DFT results

Formula, Space group, Case, Theory, Remark, Result
trigonal ZrSnS2Se2, P3m1, (0001)-plane biaxial strain: -2.4%, r2SCAN+D3(BJ), -, hole conductivity effective mass (directional harmonic mean) 0.323 mₑ; E_strained − E_unstrained 14.29 meV per atom; avg. in-plane stress (+ = tension) -4.022 GPa
NaAlS2, R-3m, on the lattice of AgAlS2, WC, doubtful, hole conductivity effective mass (directional harmonic mean) 0.760 mₑ
orthorhombic Mg4SSe2Te, C222, "+1.6% [001] uniaxial strain, lateral dimensions fixed", r²SCAN, -, hole conductivity effective mass (directional harmonic mean) 1.393 mₑ; E_strained − E_unstrained 1.272 meV per atom; applied uniaxial stress (σ > 0 for tension) 0.978 GPa
ilmenite-type calcium stannate, -, sheared by +2.25% between the [0001] and [1-100] axes, GLLB-SC, doubtful, hole conductivity effective mass (directional harmonic mean) 2.623 mₑ
tetragonal CsBe4As3, P4/mmm, -, AM05, -, hole conductivity effective mass (directional harmonic mean) 0.245 mₑ
Ga2Al3AsSb4, Cm, "+2% uniaxial strain along [010], other dimensions held", HLE17, -, hole conductivity effective mass (directional harmonic mean) 0.121 mₑ
rhombohedral Sr2AsCl, R-3m, -, r²SCAN, -, hole conductivity effective mass (directional harmonic mean) 0.713 mₑ; GH 19.31 GPa; Hill-averaged Young's modulus 47.97 GPa; elastic modulus C11 66.10 GPa; elastic modulus C12 20.24 GPa
monoclinic C2H4O2SSe, Pc, at 4.5 GPa, r2SCAN+D3(BJ), -, hole conductivity effective mass (directional harmonic mean) 1.202 mₑ
triclinic HfZr2S5Te, P1, (001)-plane biaxial strain: -2%, rev-vdW-DF2, doubtful: the gap is so narrow that the bands may be inverted, hole conductivity effective mass (directional harmonic mean) 0.321 mₑ
monoclinic Al2TeS4, C2/m, sheared by +1.5% between the [010] and [100] axes, LDA, -, hole conductivity effective mass (directional harmonic mean) 0.994 mₑ
C10H12N2Te4, P-1, -, rVV10, -, hole conductivity effective mass (directional harmonic mean) 1.280 mₑ
In2SeS, -, 2D form, LDA+SOC, -, hole conductivity effective mass (directional harmonic mean) 4.579 mₑ
rhombohedral CO2 (carbon dioxide), R-3c, -, TASK, doubtful, hole conductivity effective mass (directional harmonic mean) 5.782 mₑ
anatase-type tin dioxide, -, using the ZrO2 cell parameters, LDA, -, hole conductivity effective mass (directional harmonic mean) 4.778 mₑ
trigonal SnZn5Te6, P3m1, -, LDA, -, hole conductivity effective mass (directional harmonic mean) 0.315 mₑ
PbGe2Br6, C2/m, -, LDA, doubtful, hole conductivity effective mass (directional harmonic mean) 1.242 mₑ